Simulation summary

Q: What does EAM (force field) give for Cu3 Ta1 (P-6m2, hexagonal) (remark: without LO-TO splitting)?
A: The top zone-centre optical mode is 244 1/cm.

Q: What does r2SCAN give for ordered HgGeP1.5Sb0.5 (C2, monoclinic) (remark: without LO-TO splitting)?
A: The top zone-centre optical mode is 359 1/cm.

Task: estimate the GFN1-xTB (tight binding) result for Ge3Si5 (R3m) (remark: without LO-TO splitting).
Answer: top zone-centre optical mode 440 1/cm

Q: What does r2SCAN give for In1 La1 Sn1 Y1 (F-43m, cubic) (constrained to the CaLaInSn lattice) (remark: without LO-TO splitting)?
A: The top zone-centre optical mode is 110 1/cm.

Q: What does PBEsol give for Mg2ZnO3 (P4/nmm) (remark: without LO-TO splitting)?
A: The top zone-centre optical mode is 633 1/cm.

Task: estimate the PET-OMat-S (machine-learned potential) result for Ge1 Pd1 Ti1 (P-62m, hexagonal) (remark: without LO-TO splitting).
Answer: top zone-centre optical mode 245 1/cm

Task: estimate the r2SCAN result for H1 O2 Pb1 V1 (P4/mmm, tetragonal) (constrained to the BaVO2H lattice) (remark: without LO-TO splitting).
Answer: top zone-centre optical mode 939 1/cm

Task: estimate the r2SCAN result for ordered In0.25Ga0.5Al0.25As (Pmm2, orthorhombic) (ε_biax = -1.6% in the (001) plane) (remark: without LO-TO splitting).
Answer: top zone-centre optical mode 383 1/cm

Q: What does r2SCAN give for IrPdO4 (Cmmm) (remark: without LO-TO splitting)?
A: The top zone-centre optical mode is 726 1/cm.

Task: estimate the HSE06 result for AgZn2Al (I-4m2) (remark: without LO-TO splitting).
Answer: top zone-centre optical mode 219 1/cm

Q: What does HSE06 give for ordered Ba2Sb0.5P0.5 (P4/mmm, tetragonal) (remark: without LO-TO splitting)?
A: The top zone-centre optical mode is 190 1/cm.

Q: What does PET-OMat-S (machine-learned potential) give for YCuMg5 (P4/mmm) (remark: without LO-TO splitting)?
A: The top zone-centre optical mode is 244 1/cm.